Simulation summary

Within EAM (force field), metallic silver (111) (space group Fm-3m, cubic) (4.8 Å thick layer) is found to have a γ_surf of 0.61 J/m². Experimentally, Ag (Fm-3m) has a mean surface energy of 1.14 J/m².
The (11-20) surface of Ga3PAsSb (space group P3m1) (8.1 Å film) was studied in BLYP (remark: doubtful: it includes the strain energy of another functional's geometry), where its γ_surf equals 0.31 J/m².
CsMn2P2 (101) (space group I4/mmm, tetragonal) (10.9 Å thick layer) was studied in GGA-PBEsol, where its γ_surf equals 0.98 J/m².
bismuth orthophosphate (001) (space group Cmcm, orthorhombic) (10.8 Å thick layer) was studied in r²SCAN, where its γ_surf equals 0.41 J/m².